First-principles data

crystal  method  remark  log10 of the per-collision reaction probability at 100 °C in the high-pressure limit  log10 of the per-collision reaction probability at 200 °C in the high-pressure limit  log10 of the per-collision reaction probability at 300 °C in the high-pressure limit  log10 of the per-collision reaction probability at 400 °C in the high-pressure limit
the gas-phase addition MoOCl4 + SiH3N(CH3)2 → Mo(N(CH3)2)(SiH3O)Cl4  transition-state theory with Eckart tunneling on ωB97M-V//ωB97X-D3(BJ)  not checked against measurements; may be far slower at low pressure  -17.8  -15.5  -14.0  -12.9